First-principles data

| formula | system | theory | remark | result |
|---|---|---|---|---|
| geminal-silanol-terminated α-quartz SiO$_{2}$(0001) (9.7 OH nm⁻²) | etch step (*O)SiF3 + NH3(g) → *OH + SiF3(NH2)(g) (NH3 breaking the last Si-O back bond; once the site has reacted with 1 HF), lateral cell size: 1.44 nm² | rev-vdW-DF2//r2SCAN+rVV10 | not checked against measurements; a better way to the gas may need less | energy required to desorb the volatile reaction product 0.80 eV |
| Si(100)-(2×1), with one F on each dimer atom | etch step (*Si)2(*SiF)Si• + PF5(g) → (*Si)2(*SiF)SiF + PF4(g) (the dangling bond taking F from PF5), 1.18 nm² cell | HSE06-D3(BJ)//r2SCAN+rVV10 | not checked against measurements; includes a rearrangement after desorption; its electronic state is in doubt | desorption energy of the gaseous reaction product -0.51 eV |